r2SCAN+rVV10 shifted to the HSE06 gap predicts that Pb5Te4S (R-3m) has a long-wavelength refractive index of 4.53, an electronic part of the relative permittivity (εel) of 20.5, a refractive index at a wavelength of 589 nm of 7.21, a Δn(λ → ∞) of 0.019, a birefringence Δn at 589 nm of 0.237 and an energy at which direct absorption first reaches 1 per micrometre of 1.25 eV.
r2SCAN+rVV10 shifted to the HSE06 gap gives WSe6AtCl6 (P-1) a long-wavelength refractive index of 2.57, an electronic part of the relative permittivity (εel) of 6.60, a refractive index at a wavelength of 589 nm of 3.03, a Δn(λ → ∞) of 0.284, a birefringence Δn at 589 nm of 0.475 and an energy at which direct absorption first reaches 1 per micrometre of 1.33 eV.